Simulation summary

compound, symmetry, case, observed, theory, remark, E_f [eV/atom]
hexagonal Ti6RuTeSe, "P-6, no. 174", -, -, revTPSS, doubtful: it includes the strain energy of another functional's geometry, -0.58
orthorhombic intermetallic Be8HfSc3, "Fmmm, no. 69", -, -, PBEsol, -, -0.07
CuAgSiSSe2, P21, -, -, r2SCAN, -, -0.38
MgS, P63mc, started as P63mc, MgS (Fm-3m): formation enthalpy = -346 kJ/mol (298.15 K), PET-OMAD-S (machine-learned potential), -, -1.42
Sc2Rh4Au2B, I4/mmm, -, -, MS0, doubtful: it includes the strain energy of another functional's geometry, -0.77
monoclinic Ca2TiSnPN3, "Pm, no. 6", -, -, HSE06, doubtful: it includes the strain energy of another functional's geometry, -0.77
cubic intermetallic MgIrNiGa, "F-43m, no. 216", -, -, r2SCAN-L, -, -0.42
cubic intermetallic ZnCu4In, "F-43m, no. 216", -, -, RPA@r2SCAN, -, -0.03
orthorhombic SiGe10C3, "Imm2, no. 44", -, -, PET-MAD-S 1.6 (machine-learned potential), -, 0.61
BaSrO4, C2/m, -, -, PBEsol, -, -2.00
monoclinic intermetallic Y4CoIrPd, "P2/m, no. 10", -, -, PBEsol, -, -0.53
rhombohedral calcium ruthenium gold oxide Ca2RuAuO6, "R3, no. 146", -, -, MACE-MPA-0 (machine-learned potential), -, -1.64